DFT results

We ran HSE06 on a substitutional Au dopant next to the C interstitial in diamond cubic Si [Fd-3m, cubic] (remark: Au_Si–C_i(-1) can rearrange into a lower defect; Au_Si–C_i can rearrange into a lower defect; another spin is within 0.1 eV) and found that its total magnetization for charge state q = -1 is 0 Bohr magnetons.
We ran HSE06 on a substitutional Hf impurity at the Si site next to a substitutional S impurity at the O site in alpha-quartz SiO2 (remark: Hf_Si–S_O(+3) may not be converged) and found that its total magnetization for charge state q = +3 is 1 Bohr magnetons.
When Ta on Hf's site next to Y on Hf's site in HfZrO4 [Pc] (an ordered alloy) is calculated with HSE06 (remark: some electrons of Ta_Hf–Y_Hf(-5) may be the host's own; Ta_Hf–Y_Hf(-5) may not be converged), the total magnetization for charge state q = -5 is 1 Bohr magnetons.
When a Ti vacancy defect next to the H interstitial in anatase TiO2 [I4_1/amd, tetragonal] is calculated with HSE06, the total magnetization for charge state q = -3 is 0 Bohr magnetons.